Calculated properties

We ran r2SCAN+rVV10 on BCl3 adsorbed on Si(111), with one Cl on each top Si atom (coverage 0.87 per nm², intact) and found that its minimum nonbonded Cl(ads)···Cl(surf) distance is 3.68 Å and its largest change in boron-chlorine bond length on adsorption is 0.001 Å. We ran r2SCAN+rVV10 on SiMe3Cl adsorbed on Si0.5Ge0.5(100)-(2×1), with one Cl on each dimer atom (undissociated, 0.82 molecules/nm²) (remark: one random arrangement of the alloy) and found that its minimum nonbonded Cl(ads)···Cl(surf) distance is 3.48 Å. When SiCl4 on α-cristobalite SiO2(101) with 4.9 Cl/nm² (undissociated, 0.61 molecules/nm²) is calculated with r2SCAN+rVV10, the minimum nonbonded Cl(ads)···Cl(surf) distance is 3.44 Å and the largest change in silicon-chlorine bond length on adsorption is -0.002 Å.